First-principles data

[HSE06+D3] TaKI6 (space group C2/m): ⟨d⟩ from the K site to its 6 NNs = 3.652 Å
[GGA-PBEsol] K4HClBr2 (space group P2/m): ⟨d⟩ from the K site to its 6 NNs = 3.151 Å
[r²SCAN] KMn3O6 (space group C2/m): ⟨d⟩ from the K site to its 6 NNs = 2.753 Å